gaseous HfF4(NHMe2), name: (dimethylamine)tetrafluorohafnium; binary-encounter-Bethe (BEB) theory on G0W0 levels//ωB97X-D3(BJ) (remark: not checked against measurements); electron-impact total ionization cross section (TICS) at 100 eV 16.2 Å²; electron-impact total ionization cross section (TICS) at 200 eV 14.2 Å²; electron-impact total ionization cross section (TICS) at 500 eV 8.99 Å²; electron-impact total ionization cross section (TICS) at 1000 eV 5.62 Å²
gaseous Me2O, name: dimethyl ether; binary-encounter-Bethe (BEB) theory on G0W0 levels//ωB97X-D3(BJ) (remark: not checked against measurements); electron-impact total ionization cross section (TICS) at 100 eV 7.74 Å²; electron-impact total ionization cross section (TICS) at 200 eV 6.32 Å²; electron-impact total ionization cross section (TICS) at 500 eV 3.78 Å²; electron-impact total ionization cross section (TICS) at 1000 eV 2.31 Å²
gaseous BHMeCl, name: chloro(methyl)borane; binary-encounter-Bethe (BEB) theory on G0W0 levels//ωB97X-D3(BJ) (remark: not checked against measurements); electron-impact total ionization cross section (TICS) at 100 eV 8.44 Å²; electron-impact total ionization cross section (TICS) at 200 eV 6.53 Å²; electron-impact total ionization cross section (TICS) at 500 eV 3.75 Å²; electron-impact total ionization cross section (TICS) at 1000 eV 2.25 Å²
gaseous ZnMe(CF3), name: methyl(trifluoromethyl)zinc; binary-encounter-Bethe (BEB) theory on G0W0 levels//ωB97X-D3(BJ) (remark: not checked against measurements); electron-impact total ionization cross section (TICS) at 100 eV 11.1 Å²; electron-impact total ionization cross section (TICS) at 200 eV 10.0 Å²; electron-impact total ionization cross section (TICS) at 500 eV 6.69 Å²; electron-impact total ionization cross section (TICS) at 1000 eV 4.32 Å²